FeSeS (#31) by r2SCAN shifted to the HSE06 gap → refractive index at 589 nm (along a) 3.87, refractive index at 589 nm (along b) 4.18, refractive index at 589 nm (along c) 4.41